Simulation summary

[r2SCAN+rVV10] a free-standing (111) film of 5 cation layers cut from cubic (Fm-3m) HfO2, with 2 H2O taken up on each face per 44 Å² cell (remark: not checked against measurements; the film left that phase as it relaxed, and what it became depends on the search; sensitive to the arrangement of H): avg. cation Bader charge, cation layer no. 1 from higher-vacuum-level surface = 2.66 e, avg. cation Bader charge, cation layer no. 2 from higher-vacuum-level surface = 2.66 e, avg. cation Bader charge, cation layer no. 3 from higher-vacuum-level surface = 2.66 e, avg. cation Bader charge, cation layer no. 4 from higher-vacuum-level surface = 2.66 e, avg. cation Bader charge, cation layer no. 5 from higher-vacuum-level surface = 2.65 e
[r2SCAN+rVV10] freestanding (100) film of cubic-phase CeO2 (fluorite, space group Fm-3m) with a thickness of 6 cation layers, 1 HCl adsorbed on each surface per 29 Å² cell (remark: not checked against measurements): cation Bader charge averaged over cation layer 1 on both sides (layer 1 = outermost) = 2.35 e, cation Bader charge averaged over cation layer 2 on both sides (layer 1 = outermost) = 2.38 e, cation Bader charge averaged over cation layer 3 on both sides (layer 1 = outermost) = 2.38 e